Simulation summary

- MgGeTi2O6 (R3, #146): WC (remark: doubtful: it includes the strain energy of another functional's geometry) energy of mixing from MgTiO3 and GeTiO3 in the R-3 structure 67.20 meV/atom